Computed values

## Fr3MnH6 in Fm-3m
DFT-r2SCAN results
colour parameter L*: 32
CIELAB red-green coordinate a*: 2
b* (CIELAB color): -10
CIELAB chroma C*: 10

## monoclinic Zr₂IrGe in P2₁/m
DFT-r2SCAN results
colour parameter L*: 75
CIELAB red-green coordinate a*: 1
b* (CIELAB color): 3
CIELAB chroma C*: 3

## cubic Zr₆RhBi in Pm3̄
DFT-r2SCAN results
colour parameter L*: 85
CIELAB red-green coordinate a*: 4
b* (CIELAB color): 8
CIELAB chroma C*: 8

## orthorhombic La₂PtSn₃ in Pmm2
DFT-r2SCAN results
colour parameter L*: 75
CIELAB red-green coordinate a*: 3
b* (CIELAB color): 0.00
CIELAB chroma C*: 3

## orthorhombic Sc₅MgAg₆ in Immm
DFT-r2SCAN results
colour parameter L*: 71
CIELAB red-green coordinate a*: 4
b* (CIELAB color): 4
CIELAB chroma C*: 6

## orthorhombic La₃Ni₃Zn in Cmcm
DFT-r2SCAN results
colour parameter L*: 80
CIELAB red-green coordinate a*: -1
b* (CIELAB color): -1
CIELAB chroma C*: 1

## Mg4InGa15 in P4/mmm
DFT-r2SCAN results
colour parameter L*: 96
CIELAB red-green coordinate a*: 0.00
b* (CIELAB color): 1
CIELAB chroma C*: 1

## LaYGaSi in Amm2
DFT-r2SCAN results
colour parameter L*: 73
CIELAB red-green coordinate a*: 2
b* (CIELAB color): -2
CIELAB chroma C*: 3

## Sc2IrAl8 in P4/mmm
DFT-r2SCAN results
colour parameter L*: 80
CIELAB red-green coordinate a*: 1
b* (CIELAB color): -1
CIELAB chroma C*: 2

## tetragonal Zr₄PdAg in P4/mmm
DFT-r2SCAN results
colour parameter L*: 82
CIELAB red-green coordinate a*: 3
b* (CIELAB color): -1
CIELAB chroma C*: 3

## cubic NbNi₄Ru in F4̄3m
DFT-r2SCAN results
colour parameter L*: 83
CIELAB red-green coordinate a*: 2
b* (CIELAB color): 0.00
CIELAB chroma C*: 2

## TaFe9Al2 in P4/mmm
DFT-r2SCAN results
colour parameter L*: 82
CIELAB red-green coordinate a*: 0.00
b* (CIELAB color): 4
CIELAB chroma C*: 4

## Mg3Zr2In3 in Pmmm
DFT-r2SCAN results
colour parameter L*: 78
CIELAB red-green coordinate a*: 0.00
b* (CIELAB color): 5
CIELAB chroma C*: 5

## Nb2CrB2 in P4/mbm
DFT-r2SCAN results
colour parameter L*: 79
CIELAB red-green coordinate a*: 0.00
b* (CIELAB color): 3
CIELAB chroma C*: 3

## tetragonal BaMgZnSn₂ in I4̄m2
DFT-r2SCAN results
colour parameter L*: 79
CIELAB red-green coordinate a*: -4
b* (CIELAB color): 2
CIELAB chroma C*: 5

## rhombohedral CoIr₃ in R3̄m
DFT-r2SCAN results
colour parameter L*: 89
CIELAB red-green coordinate a*: 1
b* (CIELAB color): 3
CIELAB chroma C*: 4

## cubic MgZr₆Zn₂₃ in Fm3̄m
DFT-r2SCAN results
colour parameter L*: 77
CIELAB red-green coordinate a*: 3
b* (CIELAB color): 4
CIELAB chroma C*: 4

## orthorhombic HfPt in Pnma
DFT-r2SCAN results
colour parameter L*: 75
CIELAB red-green coordinate a*: -3
b* (CIELAB color): 4
CIELAB chroma C*: 5

## orthorhombic Sc₂WC₃ in Pbam
DFT-r2SCAN results
colour parameter L*: 70
CIELAB red-green coordinate a*: 5
b* (CIELAB color): 3
CIELAB chroma C*: 6

## orthorhombic V₃CrRu₄ in Pmmm
DFT-r2SCAN results
colour parameter L*: 82
CIELAB red-green coordinate a*: 0.00
b* (CIELAB color): -2
CIELAB chroma C*: 2

## hexagonal LaAuSb in P6₃/mmc
r²SCAN+rVV10 results
colour parameter L*: 76
CIELAB red-green coordinate a*: 0.00
b* (CIELAB color): 5
CIELAB chroma C*: 5

## tetragonal CaAl₁₁ in I4₁/amd
DFT-r2SCAN results
colour parameter L*: 94
CIELAB red-green coordinate a*: 1
b* (CIELAB color): 0.00
CIELAB chroma C*: 1

## orthorhombic Pt₅Cu in Cmmm
DFT-r2SCAN results
colour parameter L*: 89
CIELAB red-green coordinate a*: 0.00
b* (CIELAB color): 4
CIELAB chroma C*: 4

## tetragonal RuRh₂Pt in P4/mmm
DFT-r2SCAN results
colour parameter L*: 91
CIELAB red-green coordinate a*: 0.00
b* (CIELAB color): 3
CIELAB chroma C*: 3